Compound & Method & Remark & Result & measured \\
\hline
calomel (HgCl) & r²SCAN+D4 & the highest of several in any direction & zone-centre longitudinal optic mode frequency 279 cm-1 & - \\
β-Ag$_2$MoO$_4$ & B3LYP & - & a-axis lattice constant 9.506 Å & a = 9.28 Å (H1_1 (spinel type), diffraction) \\